Calculated properties

Formula & Symmetry & System & Functional & Remark & Result \\
\hline
monoclinic ZrO2 (space group P21/c) with 6.25% Ge on the cation sublattice, the dopants stacked plane by plane in adjacent cation planes perpendicular to the c axis of the polar phase & - & Zr30Ge2O64 supercell, zero stress & DFT-PBEsol & not checked against measurements & smallest pseudocubic lattice constant 5.114 Å; second-longest pseudocubic lattice parameter 5.159 Å; length of the longest pseudocubic cell edge 5.324 Å \\
gas-phase reaction e + CrBr3 → CrBr2 + Br⁺ + 2e & - & - & ωB97M-V//ωB97X-D3(BJ) & not checked against measurements & thermochemical threshold E_th(0 K) 13.77 eV \\
benzotriazole adsorbed on Ru(0001), with a full layer of H in fcc hollows & - & molecular adsorption, coverage 0.99 nm⁻² & r2SCAN+rVV10 & - & closest-contact distance between adsorbate C and surface Ru atoms not bonded to each other 3.72 Å \\
InGaZnO4 & P2/m & Tc on Ga's site, Ga and Zn ordered in rows, charge +3, spin 1/2, about Cs symmetry, nucleus: O with 1 Tc at 1.76 Å, 1 Ga at 2.09 Å and 1 Zn at 2.23 Å, 1.76 Å from the atom with the most spin, mean of 2 alike & DD-PBE0 on HSE06 geometries & - & isotropic part of the ¹⁷O hyperfine tensor -1.98 MHz; anisotropic ¹⁷O hyperfine coupling constant b (A∥ = a + 2b) -7.12 MHz; ¹⁷O quadrupole coupling constant -3.26 MHz; Voronoi spin population of the atom 0.022 electrons \\
4H-SiC & P63mc & Si_C-v_C, 4H polytype, charge -1, spin 1/2, on the quasi-cubic site of C and the quasi-cubic site of C, about C1 symmetry, nucleus: Si with 4 C at 1.87 to 1.89 Å, 3.17 Å from the atom with the most spin & PBEsol on HSE06 geometries & the isotropic part lacks core polarization & ²⁹Si isotropic hyperfine coupling constant -13.7 MHz; ²⁹Si anisotropic HFCC A_aniso (A∥ = A_iso + 2A_aniso) -0.41 MHz \\
ZB GaAs & - & B_Ga-H_i, charge +1, atom: As with 1 H at 1.54 Å, 1 B at 2.14 Å and 2 Ga at 2.53 Å, 1.5 Å from the defect & PBEsol ΔSCF on r2SCAN geometries & such values missed their lab check; one k-point can split like atoms by about 0.3 eV & As 3d core-level shift (CLS) referenced to the ideal bulk crystal 0.97 eV \\
amorphous Ga-Zn-O with Ga:Zn = 1:5 & - & Zn atom (bonded to 4 O; 3.66 Å from the defect) at an O vacancy holding two H (charge 0; as two H on metals; the missing O was bonded to 4 Zn; nearest metals Zn at 1.7 Å, Zn at 1.8 Å, Zn at 2.8 Å, Zn at 2.9 Å and Zn at 3.7 Å) & DFT-r2SCAN & not checked against measurements; a learned potential made the glass; with the core hole its sign may differ & initial-state ΔBE(Zn 1s) vs. the Zn mean in the defect-free film -0.09 eV; initial-state Zn 1s core-level binding energy shift relative to the same atom in the defect-free structure -0.04 eV \\
the reaction Ti(CH2)* → Ti* + CH2* on Al-terminated γ-TiAl(110) & - & - & harmonic transition-state theory on RPBE//rev-vdW-DF2 & the saddle has no imaginary mode on a rigid slab; the barrier may be too low, as DFT didn't follow the whole path & log10(k_f/s⁻¹) at 200 °C 3.3; log10(k_f/s⁻¹) at 300 °C 5.0; log10(k_f/s⁻¹) at 400 °C 6.2; log10(k_rev/s⁻¹) at 300 °C, per site at unit coverages 8.1 \\
Mo(110) (clean surface) & - & bis(tert-butylimido)bis(dimethylamido)molybdenum adsorbed on a full inhibitor layer of (dimethylamino)trimethylsilane (bound by SiMe3(NMe2) → SiC5H14N* + ½ H2; 2.0 per nm²), lateral cell area 1.54 nm², under 10 Pa of gas & transition-state theory on r2SCAN+rVV10 & not checked against measurements; the inhibitors move aside, over an unknown barrier; with estimated vibrations & lg θ_eq for molecular adsorption at 250 °C, with no reactions considered -4.2 \\
hydroxyl-covered monoclinic HfO2(-111) with OH densities of 2.3 nm⁻² (terminal) and 2.3 nm⁻² (bridging) & - & Cl atom (in Cl4Ta; bonded to Ta, and to Hf of the surface; Cl-Ta 2.44 Å, Cl-surface Hf 2.81 Å) of the adsorbed product of the step O-H* + TaCl5 → O-TaCl4* + HCl, adsorbed at a surface density of 0.76 × 10¹⁴ per cm² & PBEsol ΔSCF on r2SCAN+rVV10 geometries & not checked against measurements; the product may have lower forms & ΔE_B(Cl 2p3/2) vs. the mean for inequivalent Ta-bound Cl in TaCl5(g) -2.24 eV \\
coherently strained Al0.25Ga0.75N on GaN(0001) & - & N atom (bonded to 3 Ga at 1.99 Å and 2 Al at 2.02 to 2.29 Å; 5.0 Å from the defect's centre; 4.0 Å into the Al0.25Ga0.75N from the interface at the N face (000-1) of GaN) at an N vacancy (charge +3; 0.9 Å into the GaN from the interface at the N face (000-1) of GaN) in a stack & HSE06 ΔSCF & atoms' shifts narrowly missed their lab check; one small model of the interface; the alloy is an ordered stand-in & N 1s BE shift vs. the same atom without the defect 1.32 eV \\
non-polar orthorhombic (Pbcn) Hf0.5Zr0.5O2 with Co on 3.12% of the cation sites and compensating vacancies on 1.56% of the O sites & - & stress-free, one quasi-random Zr16Hf15CoO63 cell & r2SCAN+rVV10 & not checked against measurements & smallest pseudocubic lattice constant 4.968 Å; second-longest pseudocubic lattice parameter 5.193 Å; length of the longest pseudocubic cell edge 5.644 Å \\